DFT results

HSE06 gives Au4Cu2ZrPbTe8 [No. 38] an atomic volume of 30.8 A^3/atom.